DFT results

Task: estimate the rev-vdW-DF2 result for an ordered monolayer of the carboxylic acid C12H25NO2 (R-COOH → RCOO* + ½ H2, R = 11-aminoundecyl) on pristine (111) facet of Ir (2-molecule cell, 4.49 molecules/nm²).
Answer: number of gauche bonds in the tails 0 per cell, mean number of bonds to the surface 2 per molecule and mean bond length from the molecule's O to the surface's Ir 2.11 Å

Q: What does rev-vdW-DF2 give for an ordered monolayer of the thiol C4H10S (R-SH → RS* + H*, R = butyl, H* on a surface anion) on bare GaN(10-10) (3.04 molecules per nm², 1 per cell)?
A: The number of gauche bonds in the tails is 0 per cell, the mean number of bonds to the surface is 1 per molecule and the bond length from the molecule's S to the surface's Ga is 2.24 Å.

Task: estimate the rev-vdW-DF2 result for an ordered monolayer of the alcohol C10H5F17O (R-OH → RO* + ½ H2, R = 1H,1H,2H,2H-perfluorodecyl) on pristine (100) facet of Cu (1-molecule cell, 2.25 molecules/nm²).
Answer: number of gauche bonds in the tails 0 per cell, mean number of bonds to the surface 4 per molecule and mean bond length from the molecule's O to the surface's Cu 2.19 Å

Q: What does rev-vdW-DF2 give for an ordered monolayer of the phosphonic acid C10H6F17O3P (R-PO(OH)2 → RPO3H* + H*, R = 1H,1H,2H,2H-perfluorodecyl, H* on a surface anion) on clean rutile TiO2(110) (1-molecule cell, 2.61 molecules/nm²) (remark: sensitive to the slab's thickness)?
A: The number of gauche bonds in the tails is 0 per cell, the mean number of bonds to the surface is 2 per molecule and the mean bond length from the molecule's O to the surface's Ti is 2.04 Å.